Simulation summary

Within evGW0@PBEsol, NbTaLa2O8 [P2] (+0.75% shear strain between [100] and [010]) is found to have a calculated smallest valence-to-conduction band gap at the same k-point of 6.052 eV.
TaSi6CGe6 [R3m] was studied in DFT (PBEsol), where its calculated energy gap equals 0.00 eV.
Within DFT (PBEsol), RhRb5TeO2 [P4/mmm] is found to have an E_f of -0.96 eV atom⁻¹.
Within r2SCAN+rVV10, MoPt2Se6 [C2/m] is found to have a total magnetic moment per atom of 0.24 μB/atom.
Within HSE06 hybrid DFT, Al3Lu9SO2 [P-3m1] is found to have a volume of 21.2 Å³ per atom.
Within SevenNet-0 (machine-learned potential), NiRu7 [Fm-3m] (remark: without LO-TO splitting) is found to have a highest optical phonon frequency at Γ of 240 cm^-1.
AuNi3S [Pm-3m] was studied in SOGGA (remark: without LO-TO splitting), where its highest optical phonon frequency at Γ equals 537 cm^-1.
Ga3AlPt4Mg2 [C2/c] was studied in PET-OMAD-S (machine-learned potential), where its polycrystalline transverse sound velocity equals 1.766 km/s and its Debye characteristic temperature from elastic data equals 232.7 K.
Within DFT (PBEsol), IrCo2Nb [Fm-3m] is found to have a DOS near EF (about ±0.2 eV) of 1.991 states/eV per atom, a mean carrier speed at the Fermi energy of 1.775 10⁵ m/s, a spin polarization around the Fermi energy of -65.39 % and a maximum local spin moment of 1.039 μ_B.
Au4Bi3Sb [I4/mmm] was studied in PET-OMat-S (machine-learned potential), where its C44 equals 4.05 GPa and its polycrystalline Poisson's ratio ν (Hill average) equals 0.405.
Within r2SCAN meta-GGA, Ti3C2As [P6_3/mmc] (-3% biaxial strain in the (10-10) plane, other dimensions held) (remark: doubtful) is found to have a ΔE vs. the undeformed cell of 33.62 meV per atom.
Within MS1, Pb4ZnSeTe4 [Imm2] (on the lattice of ZnHg4SeTe4) is found to have a DOS near EF (about ±0.2 eV) of 0.157 states/eV per atom.
Within PBEsol+DMFT, Cu2SiSe4 [I-42m] (+2.4% biaxial strain in the (110) plane, other dimensions held) is found to have a largest long-lived d-shell local moment in the paramagnetic state of 0.028 μ_B, a maximum equal-time d-shell moment of 0.434 μ_B and an effective mass enhancement of 1.012.
ZrAl2O5 [Cmcm] was studied in DFT (PBEsol), where its frequency of the lowest Γ-point optical mode (negative values denote imaginary frequencies) equals 68.89 cm^-1, its average high-frequency dielectric constant equals 3.705 and its n_avg (long-wavelength limit, mean over directions) equals 1.925.
HfPd2In [P4/mmm] (-1.5% uniaxial strain along [100]) was studied in PBEsol+DMFT, where its largest long-lived d-shell local moment in the paramagnetic state equals 0.015 μ_B, its maximum equal-time d-shell moment equals 0.776 μ_B and its effective mass enhancement equals 1.011.
Within r2SCAN meta-GGA, Zr2SrBaAs4O16 [C2/m] (remark: doubtful) is found to have a conduction-band effective mass of 0.98 m₀.